{"formula": "NiSn", "sg": "P63/mmc", "case": "lattice parameters set to AuSn values", "xc": "MACE-MPA-0 (machine-learned potential)", "lowest zone-center optical phonon frequency (negative if imaginary) [cm⁻¹]": 63.23}
{"formula": "ordered InP0.5As0.5", "sg": "R3m", "case": "(0001)-plane biaxial strain: +3%", "xc": "PET-OMat-S (machine-learned potential)", "lowest zone-center optical phonon frequency (negative if imaginary) [cm⁻¹]": 38.99}
{"formula": "YSc3Zn4", "sg": "P4/mmm", "xc": "DFT (PBEsol)", "stiffness matrix element C33 [GPa]": 113.4, "stiffness matrix element C44 [GPa]": 61.66, "VRH Poisson's ratio": 0.270, "polycrystalline longitudinal elastic wave velocity v_l [km/s]": 5.055, "transverse wave speed c_T in a polycrystalline solid [km/s]": 2.838, "Debye characteristic temperature from elastic data [K]": 352.6}
{"formula": "Zr2TiNbN4", "sg": "I4/mmm", "xc": "SevenNet-0 (machine-learned potential)", "ΔH_f [eV/atom]": -1.51}
{"formula": "Sr3Sc2O6", "sg": "I4/mmm", "case": "+1.2% biaxial strain in the (001) plane", "xc": "DFT (PBEsol)", "static dielectric constant κ": 40.6}
{"formula": "strontium gallium tantalate", "sg": "C2/m", "xc": "DFT (PBEsol)", "computed E_g (direct) [eV]": 4.083}
{"formula": "Cu2CdGeSeTe3", "sg": "Cm", "case": "(001)-plane biaxial strain: +0.75%", "xc": "MACE-MPA-0 (machine-learned potential)", "average volume per atom [Å³ per atom]": 28.5}
{"formula": "NbGa", "sg": "Cmcm", "case": "-0.5% biaxial strain in the (010) plane", "xc": "SevenNet-0 (machine-learned potential)", "average volume per atom [Å³ per atom]": 16.6}
{"formula": "L12 Ni3Co", "sg": "Pm-3m", "case": "+1.6% biaxial strain in the (001) plane", "xc": "r2SCAN meta-GGA", "first-shell Co bond distance (max.) [Å]": 2.506}
{"formula": "zinc diphosphide", "sg": "I4122", "xc": "revPBE0", "computed band-gap energy [eV]": 2.36, "observed": "ZnP2 (black modification (type 2)): band gap 1.6 eV (single crystal, 2 K, from C exciton series, E parallel to c)"}
{"formula": "CdNSe2S", "sg": "P-1", "xc": "rVV10", "B_0 [GPa]": 41}
{"formula": "InGaSSe2", "sg": "Cc", "case": "(010)-plane biaxial strain: -1%", "xc": "DFT (PBEsol)", "remark": "without LO-TO splitting", "highest Γ-point phonon frequency [cm⁻¹]": 371}